Simulation summary

formula  space group  system  functional  result
hafnium selenide (HfSe2)  No. 166  lattice parameters set to TiSe2 values  r2SCAN+rVV10  density of states N(E) averaged over approximately E_F ± 0.2 eV 0.109 states/eV per atom
MgMn4Sn  F-43m  -  r2SCAN  density of states N(E) averaged over approximately E_F ± 0.2 eV 1.169 states/eV per atom
TaNbAsP  No. 25  -1% equibiaxial strain in (001)  r2SCAN-L  density of states N(E) averaged over approximately E_F ± 0.2 eV 0.121 states/eV per atom; energy difference ΔE with respect to the unstrained lattice 3.907 meV per atom; mean in-plane normal stress in the tension-positive convention -3.579 GPa
Ca-Cu-In compound CaCuIn5  No. 123  -  optPBE-vdW  density of states N(E) averaged over approximately E_F ± 0.2 eV 0.443 states/eV per atom
silver indium antimonide (AgIn4Sb)  No. 12  -  r2SCAN  density of states N(E) averaged over approximately E_F ± 0.2 eV 0.433 states/eV per atom
hexagonal NbB2  -  -1.6% equibiaxial strain in (10-10)  HSE06  density of states N(E) averaged over approximately E_F ± 0.2 eV 0.272 states/eV per atom; Fermi velocity averaged over the Fermi surface 10.00 10⁵ m/s; energy difference ΔE with respect to the unstrained lattice 10.17 meV per atom; mean in-plane normal stress in the tension-positive convention -11.88 GPa
Y-Pt-Zn-Al compound YPtZnAl2  No. 107  -  N12  density of states N(E) averaged over approximately E_F ± 0.2 eV 0.499 states/eV per atom
NbGa3  I4/mmm  -  r2SCAN  density of states N(E) averaged over approximately E_F ± 0.2 eV 0.138 states/eV per atom; polarization-averaged intraband plasma energy 2.132 eV; basal-plane Drude plasma energy ħω_p 2.078 eV; Drude ħω_p (c-axis component) 2.237 eV; ⟨ρλ⟩ (orientational average) 52.63 10⁻¹⁶ Ω m²; product of resistivity and electron mean free path in the ab plane 59.33 10⁻¹⁶ Ω m²